DFT results

ordered Zr0.75Ti0.25N (No. 12), O substituting for N (O(N)) (next to 2 Ti and 4 Zr), dopant: O, 6.25% by DFT-r2SCAN -> lattice constant a 10.59 Å, lattice constant b 3.195 Å, lattice constant c 5.521 Å, mean distance from the doped site to its 6 nearest neighbours 2.352 Å, change in volume per atom 0.218 %
Ag4TiSiTe6 (Cm) by DFT-PBEsol (remark: doubtful: the gap is so narrow that the bands may be crossed or inverted) -> computed band gap 0.03 eV
Pt6Al8Si (R-3) by MACE-MPA-0 (machine-learned potential) -> elastic constant C44 78.53 GPa, Poisson's ratio (Hill average) 0.316, longitudinal speed of sound in a polycrystal 5.094 km/s, transverse speed of sound in a polycrystal 2.642 km/s, elastic Debye temperature 349.4 K
Cu2ZnSiSe4 (copper zinc silicon selenide) (No. 31), In substituting for Zn (In(Zn)), 1 in every 4 substituted by DFT-HSE06 (remark: doubtful: it includes the strain energy of another functional's geometry) -> substitution energy 1.60 eV
PdBaO3 (No. 12), (010) slab, 5.6 Å slab by HISS -> ionization energy 6.46 eV
Mg2Sn2GeO8 (C2/m), neutral O vacancy (next to 1 Ge), 26-atom cell by DFT-HSE06 -> mean outward shift of the defect site's first shell of neighbours -0.136 Å, largest shift of a host atom 0.147 Å
ScCu2Zn10 (P-1), neutral Cu vacancy, 26-atom cell by DFT-PBEsol -> density of states within about 0.4 eV of the Fermi level 0.377 states/eV per atom
NiRh5 (No. 123) by SevenNet-l3i5 (machine-learned potential) (remark: without LO-TO splitting) -> top optical phonon 294 cm-1
ScHf2Zr4 (R-3m) by DFT-PBEsol -> density of states within about 0.2 eV of the Fermi level 1.097 states/eV per atom
Ti5Si3O (No. 193) by DFT (LDA) -> density of states within about 0.4 eV of the Fermi level 0.559 states/eV per atom
Sn6Co4Y (No. 121), (001) slab, 13.9 Å slab by DFT-HSE06 (remark: doubtful: it includes the strain energy of another functional's geometry) -> surface energy 1.15 J/m2
NbW2Mo3 (Cmmm), (100) surface, 9.0 Å film by HSE12s+SOC -> computed band gap 0.00 eV
In7As5Sb2 (No. 119), Sn substituting for In (Sn(In)) (site 4 of 4), 1 in every 14 substituted by rev-vdW-DF2 (remark: doubtful: it includes the strain energy of another functional's geometry) -> substitution energy 0.63 eV
GaZn3Sr3 (No. 2), (110) slab, 8.4 Å slab by rev-vdW-DF2 (remark: doubtful: it includes the strain energy of another functional's geometry) -> surface energy 0.76 J/m2
BaSr3Cu2 (C2/m) by DFT-r2SCAN -> lattice constant a 19.39 Å, lattice constant b 4.373 Å, lattice constant c 14.18 Å, density 3.605 g/cm³, mean distance to the nearest neighbour 2.925 Å, β of the conventional cell 126.1 °
pyrite-type stannic oxide (No. 205), Si substituting for O (Si(O)), dopant: Si, 12.5% by DFT-HSE06 -> mean distance from the doped site to its 3 nearest neighbours 2.238 Å, change in volume per atom 33.02 %
Cr3TaS8 (No. 166) by PBEsol+DMFT -> largest lasting moment of a d shell in the paramagnet 2.677 μB, largest instantaneous moment of a d shell 3.024 μB
Cd2Rb2OSe2 (No. 12), P substituting for Se (P(Se)), 1 in every 8 substituted by DFT (LDA) -> net spin moment of the cell 1 μB, largest spin moment on one atom 0.586 μB
Sr3SiO5 (tristrontium silicate) (No. 130), Sb substituting for Si (Sb(Si)), 1 in every 4 substituted by DFT-PBEsol -> computed widest gap near the Fermi level 2.105 eV, computed gap between filled and empty levels 0.442 eV
Nb3B2 (No. 127), Y substituting for Nb (Y(Nb)) (6-fold site), 1 in every 18 substituted by vdW-DF2 -> density of states within about 0.4 eV of the Fermi level 0.391 states/eV per atom
AgPd5Si (No. 123), Pb substituting for Ag (Pb(Ag)), 1 in every 4 substituted by DFT (LDA) (remark: doubtful: it includes the strain energy of another functional's geometry) -> substitution energy -1.17 eV
Zn2Pd2Cu2Ca (No. 44) by DFT-r2SCAN -> mean distance from Pd to its 11 nearest neighbours 2.772 Å
Al2V5 (No. 12), (001) slab, 19.9 Å slab by DFT-PBEsol -> density of states within about 0.2 eV of the Fermi level 1.225 states/eV per atom
ordered IrGa0.75Al0.25 (No. 123) by DFT-HSE06 -> density of states within about 0.4 eV of the Fermi level 0.236 states/eV per atom
ZrBaN2, (100) thin film, approximately 10 Å thick by sX-LDA -> electron affinity 1.52 eV
ordered Na0.75Li0.25I (No. 65), Cd substituting for Na (Cd(Na)) (site 2 of 2), 1 in every 12 substituted by DFT (LDA) -> computed widest gap near the Fermi level 2.053 eV, computed gap between filled and empty levels 0.000 eV
WMg3O6 (No. 14), (001) slab, 11.3 Å slab by DFT-HSE06 -> computed band gap 4.60 eV
Al3N2As (No. 119), at a (001) biaxial strain of -0.75%, indices referred to the ordered structure's axes by DFT (LDA) -> density of states within about 0.4 eV of the Fermi level 0.141 states/eV per atom
Pb7S2Se2Te3 (No. 2) by r2SCAN+rVV10 -> computed smallest direct gap 0.628 eV
ordered Ta0.5Nb0.5CuAl (No. 38), neutral Nb-site vacancy (V(Nb)), periodic cell with 36 atoms by DFT-r2SCAN -> mean outward shift of the defect site's first shell of neighbours 0.004 Å, largest shift of a host atom 0.068 Å
KNaAl2Si2 (P4mm), neutral Al vacancy, 48-atom cell by DFT-HSE06 -> largest spin moment on one atom 0.046 μB
CsZnAs (P-6m2), (11-20) surface, 8.4 Å film by DFT-r2SCAN -> surface energy 0.33 J/m2